Simulation summary

[VASP (PBEsol with hybrid band edges)] 10^18.5 cm⁻³ Ga-doped germanium grown at a temperature of 700 °C: log₁₀ of the hole density in cm⁻³ = 18.50, acceptor ionization energy E_A = 0.00817 eV, log₁₀(solubility/cm⁻³) = 20.49, μ − μ_sat = -0.877 eV